Computed values

crystal	space group	theory	ħω_p (intraband, unscreened) [eV]	lowest principal unscreened plasma frequency [eV]	plasmonic figure of merit −ε′/ε″ at 633 nm	solar absorptance of an opaque sample [%]	luminous transmittance T_lum for a 10 nm thin film [%]	spectral extent of optical hyperbolicity [eV]
tetragonal CuPtCo	P4/nmm, No. 129	DFT (r2SCAN)	6.58	5.78	0.55	29	19	0.00